Computed values

Crystal, Case, Theory, Remark, Calculated electronic band gap (counting any defect levels) [eV]
Y-substituted m-phase ZrO2 (P21/c) with an Y cation fraction of 6.25% and a compensating O-vacancy fraction of 1.56%, "clamped to the polar phase's (001) plane at -1% biaxial strain, in its own lowest orientation, one quasi-random Zr30Y2O63 cell", HSE06 on r2SCAN+rVV10 geometries, not checked against measurements, 5.19